Computed values

Within r2SCAN, ZrSnS4 (P21) is found to have a lattice parameter a of 6.356 Å, a b lattice parameter of 6.098 Å and a c of 6.870 Å.